Computed values

aluminum nitride, complex formed by a substitutional boron impurity at the aluminum site and a substitutional silicon impurity at the aluminum site, ground-state configuration in each charge state by DFT (r2SCAN) (remark: not checked against measurements) → lowest principal value of the elastic dipole tensor for q = +1, EF = E_VBM (positive = expansive) -20.6 eV, intermediate principal value of the elastic dipole tensor (positive = expansive) for charge state +1, Fermi level at the VBM -14.2 eV, maximum principal elastic dipole, charge +1, EF − E_VBM = 0 (positive for expansion) -6.5 eV
a-InGaZnO4 at a low density of 5.53 g/cm³, O atom (bonded to 1 In, 1 Ga and 2 Zn at 1.83 to 2.30 Å), defect-free, melt-quenched sample 6 by DFT (r2SCAN) (remark: such values missed their lab check; a learned potential made the glass) → ¹⁷O NMR quadrupolar coupling parameter C_Q -3.70 MHz, EFG asymmetry parameter η 0.35
wz-GaN:Sr,Sn with 12.5% Sr and 12.5% Sn as percentages of all cation sites, σ = 0, single SQS configuration, Ga36Sr6Sn6N48 by r2SCAN+rVV10 (remark: not checked against measurements; the gap is narrow, which makes responses unsure) → static dielectric tensor component ε11 = ε22 at constant strain (3 ∥ c) 11.45, low-frequency dielectric constant for E ∥ c, clamped cell 12.42
quartz (silica) [No. 154], complex formed by a substitutional nitrogen impurity at the oxygen site and hydrogen at an interstitial site, charge -1, spin 1/2, about C1 symmetry, nucleus: H with 1 N at 1.08 Å, part of the defect and with the most spin by hybrid DFT (HSE06) (remark: this charge is never the stable one) → isotropic ¹H HFCC a_iso 19.7 MHz, ¹H anisotropic hyperfine constant b (A∥ = a + 2b) 26.4 MHz, Voronoi spin population of the atom 0.277 electrons, s contribution to the site's PAW-sphere spin magnetisation 0.007 electrons, net p-electron spin within the atom's projector augmented-wave sphere 0.015 electrons
gas-phase DEA reaction SiHCl2 + e⁻ → SiCl2 + H⁻ by CCSD(T)//ωB97X-D3(BJ) (remark: not checked against measurements) → thermochemical onset at 0 K 1.26 eV
V2IrB2 [No. 58], crystal structure from r2SCAN, cell edges c, a, b in order of increasing length by r2SCAN + Boltzmann transport with a constant mean free path (remark: this method missed its lab check; a component's sign depends on the scattering that is assumed; the bands' parts of the mean Hall coefficient nearly cancel, so unequal scattering could change even its sign; so anisotropic that a polycrystal's value can lie far from the mean) → initial slope dρ_H/dB of the ordinary Hall resistivity for B ∥ a at 295 K (negative if electron-like) -2.58 ×10⁻¹⁰ m³/C, weak-field ordinary Hall coefficient at 295 K with the magnetic field along the b axis 0.262 ×10⁻¹⁰ m³/C, low-field ordinary RH (295 K, H ∥ c) 0.304 ×10⁻¹⁰ m³/C, orientationally averaged weak-field ordinary Hall coefficient at 295 K -0.671 ×10⁻¹⁰ m³/C
reaction RhCp(CO)2(g) + 5 O2(g) → Rh(s) + 5 CO2(g) + 2 CO(g) + 5/2 H2(g) by CCSD(T) with measured sublimation enthalpies → reaction enthalpy at 298 K -21.15 eV
ordered Hf0.5Zr0.5O2 [No. 65], substitutional germanium impurity at the zirconium site by hybrid DFT (HSE06) (remark: the host's gap may be too narrow) → (-2/0) charge transition level above the VBM 3.98 eV, (-2/0) charge transition level below the CBM 1.34 eV
β-phase Ga2O3(010) surface after hydroxylation, with areal densities of 5.8 nm⁻² for terminal OH and 5.8 nm⁻² for bridging OH, reaction O-H* + O-Sn(NMe2)3* → (O)2Sn(NMe2)2* + HNMe2 (later ligand exchange; following O-H* + Sn(NMe2)4 → O-Sn(NMe2)3* + HNMe2; the grafted Sn is bonded to one O and one OH of the surface), 1.37 nm² simulation cell by r2SCAN+rVV10 → length of the newly formed Sn-O bond in the product 2.14 angstrom
Ru(0001), with a quarter layer of O in hcp hollows (2×2), surface Ru atom (bonded to O and 9 Ru, and to N of the adsorbate; 0.9 Å below the adsorbate-free surface's top heavy atom) beside intact adsorbed HfCp(NMe2)3, coverage 0.99 per nm² by r2SCAN ΔSCF on r2SCAN+rVV10 geometries (remark: its lab check passed, but had no case like this) → Ru 3d5/2 BE (vs. EF, one-point calibration to experiment) 280.14 eV, Ru 3d5/2 BE shift from the substrate signal 0.14 eV, Ru 3d5/2 BE shift from the substrate line (initial-state part only) 0.14 eV, Ru 3d5/2 XPS shift due to final-state effects, measured from the substrate's own peak 0.00 eV
reaction Ti(CH3CH(CH3)O)(NH2)* → Ti(CH3CH(CH3)O)(NH)* + H* on N/Ti-terminated TiN(100) by rev-vdW-DF2 (remark: the barrier may be too low, as DFT didn't follow the whole path) → nitrogen-hydrogen distance in the activated complex (bond being broken) 1.45 angstrom, magnitude of the imaginary vibrational wavenumber at the saddle point, slab kept rigid 1215 cm^-1, transition-state net Bader charge of the adsorbate -0.24 e, zero-point vibrational energy correction to the forward reaction barrier -0.15 eV
amorphous In-Ga-Zn-O (In:Ga:Zn = 1:2:1), In atom (neighbours O at 2.09, 2.14, 2.17, 2.21 and 2.27 Å; nearest metal Ga at 2.97 Å; 2.28 Å from the defect) with the most spin in its sphere at an O vacancy (charge +1; the missing O was bonded to 2 In, 1 Ga and 1 Zn; nearest metals Zn at 2.1 Å, In at 2.2 Å, In at 2.3 Å, Ga at 2.5 Å and In at 3.3 Å) by DFT (r2SCAN) (remark: a learned potential made the glass; this form is never the stable one in HSE06) → atomic s spin population ρs in the PAW sphere 0.048 electrons, α minus β p-electron population in the atom's PAW sphere 0.047 electrons, d component of the site-projected spin magnetisation (PAW sphere) 0.014 electrons
gaseous SiH3Cl⁻, doublet, anion of: chlorosilane by ωB97X-D3(BJ) (remark: the ion is at best metastable) → Si Hirshfeld charge -0.07 e, least positive Hirshfeld charge at a single H center -0.16 e, most positive Hirshfeld charge on a single H atom -0.13 e, Cl Hirshfeld charge -0.52 e, Hirshfeld spin population on the Si atom 0.66, least positive Hirshfeld spin population of any hydrogen atom 0.02
zinc-blende GaAs [F-43m], interstitial Ni, net spin 1 μB at charge +1 and 0 μB at charge 0, in a metastable form at charge 0 by HISS (remark: such values missed their lab check) → Franck-Condon photoionization energy for electron release from charge 0 0.98 eV, vertical emission energy for radiative hole capture at charge state 0 0.73 eV, vertical photoionisation energy for hole release from charge state +1 1.69 eV
wurtzite Al0.83Sc0.17N doped with 4.17% Gd on the cation sites, stress-free, single Al38Sc8Gd2N48 special quasirandom structure, collective polarization reversal through the hexagonal-BN-like intermediate by DFT-PBEsol → Psp (half the switching charge along c) 119.6 μC/cm2
zinc oxide by PBEsol (partly with r2SCAN force constants) + 3- and 4-phonon and isotope scattering (remark: not checked against measurements) → average scattering rate τ⁻¹ of 1.5 THz phonons at 300 K 13 ns⁻¹, average scattering rate τ⁻¹ of 2 THz phonons at 300 K 22 ns⁻¹, average scattering rate τ⁻¹ of 3 THz phonons at 300 K 77 ns⁻¹, average scattering rate τ⁻¹ of 4 THz phonons at 300 K 120 ns⁻¹